LaNi4Zn (space group F-43m) / r²SCAN / magnetization: 0.10 T / spin polarization at E_F: -48 %
CeCo2CmO6 (space group P2_1, No. 4) / r2SCAN+U / spin splitting between the valence band edges: 0.02 eV / opposite-spin CBM relative to the overall CBM: 0.07 eV
Rb2TiSb2 (space group Ibam, No. 72) / r2SCAN+rVV10 / energy spacing of the two uppermost valence bands: 0.84 eV
Sr3Mg2Cu2Sb4 (space group P-3m1) / r2SCAN+rVV10 / basal-plane hole effective mass: 0.17 m₀ / m*_h,∥c: 3.2 m₀
RbHSO4 (space group P2_1/c, No. 14) / r²SCAN / hole effective mass along b: 49 m₀
Sr2LaY (space group P4mm, No. 99) / r²SCAN / shear modulus: 10.6 GPa / Young modulus: 26.9 GPa / Poisson's ratio (μ): 0.26 / crystallographic density D_x: 3.72 g cm⁻³ / bulk modulus −V(∂P/∂V): 19.0 GPa / universal anisotropy index A^U: 0.99
K2Li14Zr3O14 (space group Immm) / r²SCAN / average Bader volume per K atom: 20.4 Å^3 / average Bader volume per Li atom: 2.9 Å^3 / average Bader volume per Zr atom: 10.1 Å^3 / average Bader volume per O atom: 17.1 Å^3
CdUTiO6 (space group P-31c, No. 163) / r²SCAN / average Bader volume per Cd atom: 14.9 Å^3 / average Bader volume per U atom: 14.4 Å^3 / average Bader volume per Ti atom: 6.9 Å^3 / average Bader volume per O atom: 13.6 Å^3
ScMgIr2 (space group Fm-3m) / r²SCAN / shortest Mg–Ir bond length: 2.73 Å / shortest Sc–Ir bond length: 2.73 Å
SrMgAg (space group Pnma, No. 62) / r²SCAN / average Bader volume per Sr atom: 22.2 Å^3 / average Bader volume per Mg atom: 14.2 Å^3 / average Bader volume per Ag atom: 47.1 Å^3
Cu6SnO8 (space group Fm-3m, No. 225) / r2SCAN+U / mean net atomic charge of Cu from Bader analysis: 1.12 e / mean net atomic charge of Sn from Bader analysis: 2.52 e / mean net atomic charge of O from Bader analysis: -1.15 e
BaRhAl2 (space group Cmcm, No. 63) / r²SCAN / V/N: 23.9 Å³ per atom
Li3MnU2Se6 (space group C2/m, No. 12) / r²SCAN / bandgap calculated with spin–orbit coupling (SOC): 0.06 eV
NaYSe2 (space group R-3m, No. 166) / r2SCAN+rVV10 / mean net atomic charge of Na from Bader analysis: 0.86 e / mean net atomic charge of Y from Bader analysis: 1.97 e / mean net atomic charge of Se from Bader analysis: -1.41 e
PuTcB4 (space group Pbam) / r²SCAN / V/N: 10.4 Å³ per atom
NbNi4Ga (space group C2/m, No. 12) / r²SCAN / plasma frequency: 3.39 eV / RMS Fermi velocity: 2.82 ×10⁵ m/s / λ × ρ_0: 14.1 ×10⁻¹⁶ Ω m² / plasma frequency along the direction where it is lowest: 2.49 eV / largest intraband plasma frequency: 3.99 eV / ρλ product along the best axis: 9.47 ×10⁻¹⁶ Ω m²
Rb2Ag2PdCl6 (space group C2/m, No. 12) / HSE / computed band-gap energy: 2.83 eV
Ca2Pd3GeSi4 (space group P-4m2, No. 115) / r²SCAN / absorptive part of the interband relative permittivity at 0.5 eV: 88 / absorptive part of the interband relative permittivity at 0.75 eV: 46 / absorptive part of the interband relative permittivity at 1 eV: 24 / absorptive part of the interband relative permittivity at 1.25 eV: 21 / absorptive part of the interband relative permittivity at 1.5 eV: 19 / absorptive part of the interband relative permittivity at 2 eV: 16
TiTa4Nb5 (space group P4/mmm, No. 123) / r²SCAN / bulk modulus B: 173 GPa
Cs2AcBiSe4 (space group P2/m, No. 10) / r2SCAN+rVV10 / enthalpy of formation: -1.50 eV per atom
LaMoO4 (space group P4/nbm, No. 125) / r2SCAN+U shifted to the HSE06 gap / static index of refraction (electronic only): 2.21 / ε_∞: 4.90 / refractive index at 589 nm: 2.29 / zero-frequency electronic birefringence Δn(0): 0.087 / birefringence (λ = 589 nm): 0.081 / energy at which direct absorption first reaches 1 per micrometre: 3.14 eV
Rh2Pt9Au (space group P4/mmm, No. 123) / r²SCAN / bandgap calculated with spin–orbit coupling (SOC): 0.00 eV
Fe6GaAl (space group Cmmm, No. 65) / r²SCAN / shortest Fe–Al bond length: 2.57 Å / distance between nearest iron atoms: 2.57 Å / shortest Fe–Ga bond length: 2.57 Å
ScTi5Sn3 (space group P63/mcm) / r²SCAN / shortest Ti–Sn bond length: 2.71 Å / distance between nearest scandium atoms: 2.87 Å / distance between nearest titanium atoms: 2.87 Å